Calculated properties

crystal; system; theory; highest Hirshfeld spin population on one dimethylamido ligand; Hirshfeld spin population on the formato ligand
gaseous Ti(NMe2)3(O2CH)⁺; doublet, cation of: tris(dimethylamido)(formato)titanium; ωB97X-D3(BJ); 0.91; 0.00